{"compound": "Ruddlesden-Popper K3Zn2F7", "method": "r2SCAN shifted to the HSE06 gap", "direct absorption onset at α = 1 μm⁻¹ [eV]": 8.25, "theoretical absorption threshold measured from the band-gap energy [eV]": 1.62, "direct absorption onset at α = 10 μm⁻¹ [eV]": 8.61, "absorption coefficient at 589 nm from direct transitions [per μm]": 0.00, "η_max of an ideal 0.5 μm thick solar cell (direct transitions only) [%]": 0.0}
{"compound": "orthorhombic RbBe2B2O4(BO3)", "space_group": "Pmn21", "method": "r2SCAN shifted to the HSE06 gap", "direct absorption onset at α = 1 μm⁻¹ [eV]": 7.06, "theoretical absorption threshold measured from the band-gap energy [eV]": 0.40, "direct absorption onset at α = 10 μm⁻¹ [eV]": 8.40, "absorption coefficient at 589 nm from direct transitions [per μm]": 0.00, "η_max of an ideal 0.5 μm thick solar cell (direct transitions only) [%]": 0.0}
{"compound": "orthorhombic TlNbV2O8", "space_group": "Pnma", "method": "r2SCAN shifted to the HSE06 gap", "direct absorption onset at α = 1 μm⁻¹ [eV]": 3.76, "theoretical absorption threshold measured from the band-gap energy [eV]": 0.10, "direct absorption onset at α = 10 μm⁻¹ [eV]": 4.09, "absorption coefficient at 589 nm from direct transitions [per μm]": 0.00, "η_max of an ideal 0.5 μm thick solar cell (direct transitions only) [%]": 0.4}
{"compound": "monoclinic Ba3Mn2Ge4O14", "space_group": "C2", "method": "r2SCAN+U shifted to the HSE06 gap", "direct absorption onset at α = 1 μm⁻¹ [eV]": 3.51, "theoretical absorption threshold measured from the band-gap energy [eV]": 0.28, "direct absorption onset at α = 10 μm⁻¹ [eV]": 4.59, "absorption coefficient at 589 nm from direct transitions [per μm]": 0.00, "η_max of an ideal 0.5 μm thick solar cell (direct transitions only) [%]": 1.3}
{"compound": "monoclinic CsICl6", "space_group": "C2/c", "method": "r2SCAN shifted to the HSE06 gap with spin–orbit coupling", "direct absorption onset at α = 1 μm⁻¹ [eV]": 2.81, "theoretical absorption threshold measured from the band-gap energy [eV]": 0.13, "direct absorption onset at α = 10 μm⁻¹ [eV]": 2.84, "absorption coefficient at 589 nm from direct transitions [per μm]": 0.00, "η_max of an ideal 0.5 μm thick solar cell (direct transitions only) [%]": 6.6}
{"compound": "monoclinic C12H8N2O6U", "space_group": "Cc", "method": "r2SCAN+rVV10 shifted to the HSE06 gap", "direct absorption onset at α = 1 μm⁻¹ [eV]": 4.11, "theoretical absorption threshold measured from the band-gap energy [eV]": 0.03, "direct absorption onset at α = 10 μm⁻¹ [eV]": 4.98, "absorption coefficient at 589 nm from direct transitions [per μm]": 0.00, "η_max of an ideal 0.5 μm thick solar cell (direct transitions only) [%]": 0.0}
{"compound": "KTcBrCl6", "space_group": "C2", "method": "r2SCAN+rVV10 shifted to the HSE06 gap", "direct absorption onset at α = 1 μm⁻¹ [eV]": 2.90, "theoretical absorption threshold measured from the band-gap energy [eV]": 0.01, "direct absorption onset at α = 10 μm⁻¹ [eV]": 3.73, "absorption coefficient at 589 nm from direct transitions [per μm]": 0.00, "η_max of an ideal 0.5 μm thick solar cell (direct transitions only) [%]": 5.4}
{"compound": "orthorhombic C8N2F4", "space_group": "P212121", "method": "r2SCAN+rVV10 shifted to the HSE06 gap", "direct absorption onset at α = 1 μm⁻¹ [eV]": 4.21, "theoretical absorption threshold measured from the band-gap energy [eV]": 0.00, "direct absorption onset at α = 10 μm⁻¹ [eV]": 4.23, "absorption coefficient at 589 nm from direct transitions [per μm]": 0.00, "η_max of an ideal 0.5 μm thick solar cell (direct transitions only) [%]": 0.0}